First-principles data

AlInN$_{2}$ [P3m1], -1% [0001] uniaxial strain | GGA-PBEsol | theoretical smallest direct gap 0.922 eV; vs expt.: Al0.5In0.5N (alloy, wurtzite, P63mc): optical gap = 2.56 eV (film, sputtered on sapphire, degenerate n-type 10^20-10^21 cm-3, Burstein-Moss shifted)